{"formula": "gaseous GeFBr2", "case": "name: dibromofluorogermyl radical", "xc": "PBE0-D3(BJ)//ωB97X-D3(BJ)", "remark": "not checked against measurements", "vertical ionization energy [eV]": 9.60, "adiabatic ionization energy [eV]": 8.58, "vertical electron affinity [eV]": 2.91, "adiabatic electron affinity [eV]": 3.73, "anion vertical detachment energy [eV]": 4.24}
{"formula": "GaInZnO4", "sg": "R3m", "case": "silicon incorporated on the indium sublattice, ordered host, defect charge +1, defect density 1E20/cm³, carrier scattering of phonons omitted, direction-averaged", "xc": "HSE06 (partly with r2SCAN force constants) + T-matrix and Boltzmann transport", "remark": "the same calculation in r2SCAN missed its lab check on dopants that give free carriers; the real, disordered material conducts heat much less well", "lattice thermal conductivity at 300 K (with only the defect's mass change) [W/(m K)]": 23.7}
{"formula": "wurtzite-type GaN with scandium substituted on 50% of the cation sites", "case": "film orientation (0001), -2% biaxial strain, Ga24Sc24N48 simulation cell, one quasi-random structure", "xc": "r²SCAN", "remark": "the same calculation in r2SCAN+rVV10 missed its lab check", "optical permittivity perpendicular to c": 5.80, "optical permittivity along c": 6.01}
{"formula": "bare Cu(111)", "case": "surface Cu atom (bonded to 9 Cu, and to Al and Br of the adsorbate; 0.1 Å below the adsorbate-free surface's top heavy atom) beside intact adsorbed AlBr3, coverage 1.14 per nm²", "xc": "r2SCAN ΔSCF on r2SCAN+rVV10 geometries", "remark": "its lab check passed, but had no case like this", "core-level Cu 2p3/2 binding energy (from the Fermi level, calibrated to one measured line) [eV]": 933.01, "core-level Cu 2p3/2 binding-energy shift (relative to the substrate's own line) [eV]": 0.20, "initial-state part of the Cu 2p3/2 shift (relative to the substrate's own line) [eV]": 0.14, "final-state (screening) part of the Cu 2p3/2 shift (relative to the substrate's own line) [eV]": 0.06}
{"formula": "an isolated pair of neutral Sb and Au atoms", "case": "lowest electronic state found, spin-unrestricted", "xc": "scalar-relativistic Hartree-Fock", "remark": "unlike r2SCAN's", "net number of unpaired spins (0.6 Å apart)": 4}
{"formula": "amorphous SiO2 with 4.1 OH per nm²", "case": "bis(cyclopentadienyl)dimethylhafnium adsorbed on a full inhibitor layer of butylphosphonic acid (bound by BuPO3H2 + OH* → PC4H10O3* + H2O; 3.4 per nm²), less one molecule per cell,, 1.45 nm² cell, gas at 10 Pa", "xc": "transition-state theory on optB88-vdW//r2SCAN+rVV10", "remark": "not checked against measurements; one patch of a glass that a learned potential made; the slab has a lower form; with estimated vibrations", "log10 of the equilibrium fractional coverage by the intact molecule, ignoring reactions (250 °C)": -3.8}
{"formula": "gaseous MgH(tBu)", "case": "name: (tert-butyl)hydridomagnesium", "xc": "ωB97X-D3(BJ)", "zero-point energy [eV]": 3.407}
{"formula": "hcp Ru", "case": "aluminum–vacancy pair (Al_Ru–Va_Ru), at the lowest point of the migration energy curve", "xc": "r²SCAN", "remark": "a rival form or path lies close; the same calculation in PBEsol missed its lab check", "lowest principal value of the elastic dipole (positive if it expands the crystal) [eV]": -8.2, "middle principal value of the elastic dipole (positive if it expands the crystal) [eV]": -8.1, "highest principal value of the elastic dipole (positive if it expands the crystal) [eV]": -3.9}
{"formula": "diamond cubic Si", "sg": "Fd-3m", "case": "interstitial silicon, charge +1, spin 1/2, about C3v symmetry, nucleus: Si with 4 Si at 2.35 to 2.37 Å, 4.49 Å from the atom with the most spin, mean of 3 alike", "xc": "PBEsol on HSE06 geometries", "remark": "this charge is never the stable one; the isotropic part lacks core polarization", "isotropic ²⁹Si hyperfine coupling a [MHz]": -58.2, "axial ²⁹Si hyperfine coupling b (A∥ = a + 2b) [MHz]": -1.68}
{"formula": "β-Si3N4", "sg": "P63/m", "case": "phosphorus incorporated on the nitrogen sublattice, defect charge +2, at the N position coordinated by 3 silicon atoms at 1.73 Å", "xc": "r²SCAN", "Bader charge of N (one atom 1.8 Å from the defect's centre) [e]": -2.15, "Bader charge of Si (mean over 3 atoms 2.2 Å from the defect's centre) [e]": 2.98, "Bader charge of N (mean over 3 atoms 2.8 Å from the defect's centre) [e]": -2.30, "Bader charge of Si (mean over 3 atoms 3.0 Å from the defect's centre) [e]": 3.06, "Bader charge of N (mean over 3 atoms 3.0 Å from the defect's centre) [e]": -2.31, "Bader charge of N (mean over 3 atoms 3.2 Å from the defect's centre) [e]": -2.30}
{"formula": "conversion of adsorbed CHCHCHCHC and adsorbed oxygen into adsorbed CHCCHCHC and adsorbed OH on Ni(111)", "xc": "harmonic transition-state theory on r2SCAN+rVV10//rev-vdW-DF2", "remark": "the same calculation in rev-vdW-DF2 missed its lab check on barriers; a much lower path may exist", "log10 of the forward rate constant in s⁻¹ (200 °C, per site at unit coverages)": -3.3, "log10 of the forward rate constant in s⁻¹ (300 °C, per site at unit coverages)": -0.3, "log10 of the forward rate constant in s⁻¹ (400 °C, per site at unit coverages)": 1.7, "log10 of the backward rate constant in s⁻¹ (300 °C, per site at unit coverages)": -1.6}
{"formula": "calcium and vanadium co-doped AlN, hexagonal BN-like polymorph with planarity enforced, 4.17% and 2.08% of cation sites respectively", "case": "fully relaxed Al45Ca2VN48 supercell, one special quasi-random structure", "xc": "r2SCAN+rVV10", "remark": "not checked against measurements", "energy relative to the wurtzite phase [meV per formula unit]": 200.6}